First-principles data

| Compound | Case | Theory | Remark | Result |
|---|---|---|---|---|
| (CH3)3CNH(ads) → CH3C(CH3)NH(ads) + CH3(ads) on mixed-terminated (N/Ti) TiN(100) | - | rev-vdW-DF2 | not checked against measurements | ΔE_rxn (species adsorbed separately) 0.70 eV |
| bare Si(100), with buckled dimers (p(2×2)) versus methylated amorphous SiO2 (a model of SiOCH), with 2.8 Si-CH3 and 1.4 OH per nm² | initial uptake of SiCl4 with no inhibitor, 10 Pa precursor partial pressure | transition-state theory on r2SCAN+rVV10 (no better than guessing on published processes) | this method missed its lab check on sticking probabilities; first steps on ideal surfaces, not a film's selectivity; one patch of a glass that a learned potential made; the slab may have a lower form; this approach missed its lab check on selectivity; uptake on bare Si may be too low | log₁₀ of the uptake rate on bare Si relative to that on SiOCH (T = 400 °C) 5.3; log₁₀ of the uptake rate on bare Si relative to that on SiOCH (T = 500 °C) 4.8; log₁₀ of the uptake rate on bare Si relative to that on SiOCH (T = 600 °C) 4.4 |
| hydroxylated (-111) face of monoclinic-phase HfO2 bearing 2.3 terminal and 2.3 bridging OH groups per square nanometer | Cl atom (bonded to Si; accepting an H bond from O) of intact adsorbed SiCl4, adsorption density 0.76 nm⁻² | r2SCAN ΔSCF on r2SCAN+rVV10 geometries | its lab check passed, but had no case like this; at best metastable, as a reacted form is lower | BE(Cl 2p3/2) relative to E_vac of the surface prior to adsorption (single-line experimental calibration) 204.21 eV |
| Mn at the Σ19 (116)[1-10] symmetric tilt grain boundary in bcc Mo | substituting for Mo 0.9 Å from the boundary plane, one solute atom per 0.61 nm² | DFT-r2SCAN | this method missed its lab check | solute segregation energy, referenced to a substitutional site in bulk Mo (negative values favour segregation) -0.59 eV |
| oxygen vacancy in amorphous indium–gallium–zinc oxide (In:Ga:Zn atomic ratio 1:1:4) | model 4 (156 atoms/cell), Fermi level at EC, reservoir ½O2 | HISS | a learned potential made the glass; not checked against measurements; corrected for the glass's own relaxation | lowest defect formation energy over all sites, charge state +2 3.15 eV; lowest defect formation energy over all sites, charge state 0 2.61 eV |
| bare Ru(0001) surface | ordered monolayer of the carboxylic acid C12H24O3 (R-COOH → RCOO* + ½ H2, R = 11-hydroxyundecyl), molecular coverage 3.97 nm⁻², 1 per periodic cell | rev-vdW-DF2 | this kind of calculation missed its lab check; such changes were mostly too negative | coating-induced work function change -2.68 eV |
| a-Al2O3 (7.2 OH/nm²) | Mo atom (bonded to 6 F, and to O of the surface) of intact adsorbed MoF6, adsorption density 0.90 nm⁻² | HSE06 ΔSCF on r2SCAN+rVV10 geometries | its lab check passed, but had no case like this; one small patch, and a learned potential made the glass; the surface is metastable, as it has a lower form; includes a rearrangement of the slab; its calibration, in a metal, may not carry over; at best metastable, as a reacted form is lower; a bond of the surface opens; less sure, as electrons probably drifted into a level that the hole pulls down; functionals disagree widely; less sure for a transition metal in a compound | BE(Mo 3d5/2) relative to E_vac of the surface prior to adsorption (single-line experimental calibration) 240.85 eV |
| amorphous InZnO_x (In/Zn = 5/1) | In atom (bonded to 6 O at 2.08 to 2.32 Å), defect-free, melt-quenched sample 2 | LAK on r2SCAN geometries | such values missed their lab check, which had only other elements; a learned potential made the glass | ¹¹⁵In quadrupolar coupling constant C_Q -209 MHz |